- silicon (Si), H–Pt complex (H_i–Pt_Si), charge 0, spin 1/2, about Cs symmetry, nucleus: Si with 4 Si at 2.35 to 2.36 Å, 3.95 Å from the atom with the most spin, mean of 2 alike: PBEsol on HSE06 geometries atomic spin population (Voronoi partitioning) 0.021 electrons
- 4H-silicon carbide (space group P63mc, No. 186), O–O complex (O_C–O_C), 4H polytype, charge -1, spin 1/2, on the hexagonal site of C and the hexagonal site of C, about C1 symmetry, nucleus: Si with 1 O at 1.86 Å and 3 C at 1.92 to 1.94 Å, with the most spin: DD-PBE0 on HSE06 geometries atomic spin population (Voronoi partitioning) 0.229 electrons